Task: estimate the r2SCAN+rVV10 result for SrY2Se4 (Pnma, no. 62).
Answer: electron effective mass 0.53 m_e

Task: estimate the r2SCAN result for YAgSeS (P21).
Answer: electron effective mass 0.48 m_e

Task: estimate the r2SCAN+rVV10 result for CuScSnTe3 (P21/m, no. 11).
Answer: electron effective mass 0.34 m_e

Q: What does r2SCAN+rVV10 give for K2TiBr4Cl2 (C2/m, no. 12)?
A: The electron effective mass is 2.80 m_e.

Q: What does r2SCAN give for LiCu2VSe4 (P-42m, no. 111)?
A: The electron effective mass is 3.10 m_e.

Q: What does r2SCAN+rVV10 give for ordered TlBr0.8Cl0.2 (Immm, no. 71)?
A: The electron effective mass is 0.34 m_e.

Task: estimate the r2SCAN result for CsBiF6 (R-3, no. 148).
Answer: electron effective mass 1.40 m_e

Task: estimate the r2SCAN+U result for SrMn2(PO4)2 (P-1, no. 2).
Answer: electron effective mass 0.56 m_e

Q: What does r2SCAN give for La7Ta3W4O30 (P-1, no. 2)?
A: The electron effective mass is 13.00 m_e.

Task: estimate the r2SCAN+rVV10 result for ordered Hg0.5Zn0.5Cl (I4/mcm, no. 140).
Answer: electron effective mass 0.66 m_e

Q: What does r2SCAN+U+rVV10 give for Fr3Mn2Br7 (I4/mmm)?
A: The electron effective mass is 0.39 m_e.

Q: What does r2SCAN+rVV10 give for Rb2SiBrCl5 (I4mm)?
A: The electron effective mass is 0.54 m_e.

Task: estimate the r2SCAN result for Sr2Ag(AsO4)2 (C2/m, no. 12).
Answer: electron effective mass 3.60 m_e

Task: estimate the r2SCAN+U result for Hg3MoSe2F6 (P-1, no. 2).
Answer: electron effective mass 0.68 m_e

Q: What does r2SCAN+rVV10 give for Na6CdBr6Cl2 (Fm-3m)?
A: The electron effective mass is 0.43 m_e.

Task: estimate the r2SCAN result for Ti2Pt2InSb (I-42d, no. 122).
Answer: electron effective mass 1.10 m_e

Task: estimate the r2SCAN+rVV10 result for C18H20Cl6N2Si2 (P-1, no. 2).
Answer: electron effective mass 3.60 m_e

Q: What does r2SCAN give for Ba5Dy8Zn4O21 (I4/m)?
A: The electron effective mass is 2.20 m_e.

Q: What does r2SCAN+rVV10 give for CsAgCaCl4 (P21/m, no. 11)?
A: The electron effective mass is 0.49 m_e.

Q: What does r2SCAN+U give for La2Co2O7 (I-4)?
A: The electron effective mass is 1.20 m_e.

Task: estimate the r2SCAN result for Ba2PmAg5S6 (C2/m, no. 12).
Answer: electron effective mass 0.60 m_e

Q: What does r2SCAN+rVV10 give for C20H18O8 (P-1, no. 2)?
A: The electron effective mass is 1.40 m_e.

Task: estimate the r2SCAN result for ordered Mg0.5Zn0.5GeO3 (C2/c, no. 15).
Answer: electron effective mass 0.34 m_e

Q: What does r2SCAN+rVV10 give for Ba3ScBi3 (Cmce, no. 64)?
A: The electron effective mass is 2.20 m_e.